DFT results

Formula & Space group & Method & Result \\
\hline
TiWRh$_{6}$ & P$\bar{6}$m2, No. 187 & r2SCAN meta-GGA & C$_{abs}$/V of a small sphere in water (400–700 nm) 5.5 μm²/μm³; C$_{abs}$/V of a small sphere in water (700–1350 nm) 3.1 μm²/μm³ \\
ordered CaIrIn$_{0.5}$Ga$_{1.5}$ & Cm, No. 8 & r2SCAN meta-GGA & reflectance at a wavelength of 450 nm 48 %; reflectance at a wavelength of 550 nm 52 %; reflectance at a wavelength of 633 nm 58 %; reflectance at a wavelength of 650 nm 59 % \\
Zr$_{8}$Pd$_{3}$Au & P4/mmm, No. 123 & r2SCAN meta-GGA & C$_{abs}$/V of a small sphere in water (400–700 nm) 14 μm²/μm³; C$_{abs}$/V of a small sphere in water (700–1350 nm) 4.0 μm²/μm³ \\
Nb5Pt & Cmmm & r2SCAN meta-GGA & free-carrier plasma energy without interband screening 4.40 eV; minimum unscreened plasma energy over polarizations 4.07 eV; lowest plasmon frequency 14.19 eV; plasmonic quality factor −ε$_{1}$/ε$_{2}$ at 633 nm 0.36; solar absorptance at zero transmittance 31 %; luminous transmittance T$_{lum}$ for a 10 nm thin film 14 % \\